DFT results

BN (P6_3mc) by a calculation of effective masses (r2SCAN on HSE06's structure, without spin-orbit coupling) => vertical energy spacing from the valence band edge to the next band below 0.00 eV
BGaLi2S4 (I-4) by a calculation of effective masses (r2SCAN on HSE06's structure, without spin-orbit coupling) => vertical energy spacing from the valence band edge to the next band below 0.31 eV
C13Si11 (P6_3cm) by a calculation of effective masses (r2SCAN on HSE06's structure, without spin-orbit coupling) => vertical energy spacing from the valence band edge to the next band below 0.00 eV
Cd8Mg27SnTe36 (P-4m2) by r²SCAN => vertical energy spacing from the valence band edge to the next band below 1.42 eV, smallest separation ΔE_min to the next band for near-edge hole states 1.21 eV, absolute VBM offset between spin channels 0.00 eV
AlGa3O6 (Pna2_1) by r2SCAN+rVV10 => vertical energy spacing from the valence band edge to the next band below 0.11 eV
BeS2Zn (Pmn2_1) by r²SCAN => vertical energy spacing from the valence band edge to the next band below 0.61 eV, smallest separation ΔE_min to the next band for near-edge hole states 0.13 eV, absolute VBM offset between spin channels 0.00 eV
LiN3Si2 (Cmc2_1) by a calculation of effective masses (r2SCAN on HSE06's structure, without spin-orbit coupling) => vertical energy spacing from the valence band edge to the next band below 0.11 eV
Pb3O4 (P42/mbc) by a calculation of effective masses (r2SCAN on HSE06's structure, without spin-orbit coupling) => vertical energy spacing from the valence band edge to the next band below 0.00 eV
AsBiO4 (P2_1/m) by a calculation of effective masses (r2SCAN on HSE06's structure, without spin-orbit coupling) => vertical energy spacing from the valence band edge to the next band below 0.06 eV
BBe2LiS4 (Pmn2_1) by a calculation of effective masses (r2SCAN on HSE06's structure, without spin-orbit coupling) => vertical energy spacing from the valence band edge to the next band below 0.16 eV
C3N6Sc2 (R-3c) by a calculation of effective masses (r2SCAN on HSE06's structure, without spin-orbit coupling) => vertical energy spacing from the valence band edge to the next band below 0.07 eV
O2Ti (Pbcn) by r²SCAN => vertical energy spacing from the valence band edge to the next band below 0.01 eV, smallest separation ΔE_min to the next band for near-edge hole states 0.00 eV, absolute VBM offset between spin channels 0.00 eV
MgBe3S4 (I-42m) by a calculation of effective masses (r2SCAN on HSE06's structure, without spin-orbit coupling) => vertical energy spacing from the valence band edge to the next band below 0.00 eV
Ga2Se5 (C2/m) by r²SCAN => vertical energy spacing from the valence band edge to the next band below 0.49 eV
B2EuO4 (Pccn) by r²SCAN => vertical energy spacing from the valence band edge to the next band below 0.01 eV, smallest separation ΔE_min to the next band for near-edge hole states 0.00 eV
Cu2DyLuO4 (P-3m1) by r²SCAN => vertical energy spacing from the valence band edge to the next band below 0.00 eV
BLiS4Zn2 (Pna2_1) by a calculation of effective masses (r2SCAN on HSE06's structure, without spin-orbit coupling) => vertical energy spacing from the valence band edge to the next band below 0.21 eV
OSr (P6_3/mmc) by a calculation of effective masses (r2SCAN on HSE06's structure, without spin-orbit coupling) => vertical energy spacing from the valence band edge to the next band below 0.81 eV
Ge2O6Sn (P4_2/mnm) by a calculation of effective masses (r2SCAN on HSE06's structure, without spin-orbit coupling) => vertical energy spacing from the valence band edge to the next band below 0.80 eV
α-BiB3O6 (C2) by a calculation of effective masses (r2SCAN on HSE06's structure, without spin-orbit coupling) => vertical energy spacing from the valence band edge to the next band below 0.67 eV
BeN2Si (Pmc2_1) by a calculation of effective masses (r2SCAN on HSE06's structure, without spin-orbit coupling) => vertical energy spacing from the valence band edge to the next band below 0.08 eV
In4Sn3O12 (P-1) by a calculation of effective masses (r2SCAN on HSE06's structure, without spin-orbit coupling) => vertical energy spacing from the valence band edge to the next band below 0.09 eV
AtBa8Bi8Cl39 (P2) by r²SCAN => vertical energy spacing from the valence band edge to the next band below 0.19 eV, smallest separation ΔE_min to the next band for near-edge hole states 0.13 eV, absolute VBM offset between spin channels 0.00 eV
Cs3RbTlAl3S8 (C2) by r²SCAN => vertical energy spacing from the valence band edge to the next band below 0.25 eV, smallest separation ΔE_min to the next band for near-edge hole states 0.10 eV, absolute VBM offset between spin channels 0.00 eV